We ran r²SCAN and HSE06 on NaGdTiO₄ [P4/nmm] and found that its high-frequency dielectric constant is 3.92, its lattice contribution to the permittivity ε_latt is 27.4, its n is 1.98, its birefringence Δn is 0.066, its electronic zero-frequency reflectivity R(0) is 0.108 and its electronic polarizability αe is 10.3 Å³ per formula unit.
We ran DFT-r2SCAN on zinc germanium arsenide [P-4m2] and found that its one-dimensional rms displacement of Zn atoms at 0 K is 0.047 angstrom, its one-dimensional rms displacement of Ge atoms at 0 K is 0.041 angstrom and its one-dimensional rms displacement of As atoms at 0 K is 0.041 angstrom.